DFT results

Crystal & Case & Method & Remark & IR band intensity per simulation cell (electric field along the surface normal) [km/mol] \\
\hline
low-cristobalite SiO₂(101) (single-silanol coverage: 4.9 nm⁻²) & band of the C-H stretch of CH bonded to two C and Ru (the lower in wavenumber of 2 such; 3 modes per cell) at the reacting site after the step Ru(chd)(CO)3 → Ru(chd)(CO)2* + CO (chd = 1,3-cyclohexadiene), 1.6 nm² cell & rev-vdW-DF2 & not checked against measurements; the product may have lower forms & 12 \\